First-principles data

## Sr3InCrO6 (space group R-3c)
PBE+U results
E_form: -2.75 eV per atom

## Nowotny–Juza LiZnAs
PBEsol results
E_form: -0.50 eV per atom

## Zr2NbV2Re (space group C2/m)
MS2 results
remark: doubtful: it includes the strain energy of another functional's geometry
E_form: -0.17 eV per atom

## ordered In1.5Ga0.5O3 (space group R-3), R-3 chemical order, 50% hetero-pairs
WC results
remark: doubtful: it includes the strain energy of another functional's geometry
E_form: -1.68 eV per atom

## Sn2GeSe3 (space group P-3m1)
PBE results
E_form: -0.35 eV per atom

## SbScSe2Te (space group R3m)
LDA results
remark: doubtful: it includes the strain energy of another functional's geometry
E_form: -0.83 eV per atom

## WC-type NbN
PBEsol results
E_form: -1.59 eV per atom
lab value: NbN (phase not stated): formation enthalpy = -56.2 kcal/mol (298 K)

## Ba3ZnP2Se (space group P4/mmm)
MACE-MPA-0 (machine-learned potential) results
E_form: -1.20 eV per atom